- KBeN in Cmce: DFT (r2SCAN) E_form -0.63 eV atom⁻¹